- CuCPS (space group R3m): mBEEF enthalpy of formation 0.49 eV atom⁻¹
- NaZnPbSb (space group F-43m): LAK enthalpy of formation -0.01 eV atom⁻¹